{"formula": "CHNC on Al/Ru-terminated RuAl(110)", "xc": "r2SCAN+rVV10//rev-vdW-DF2", "remark": "the same calculation in rev-vdW-DF2 missed its lab check; the slab's lower magnetic state isn't used", "formation energy relative to CH4(g), NH3(g) and H2(g) [eV]": 3.65}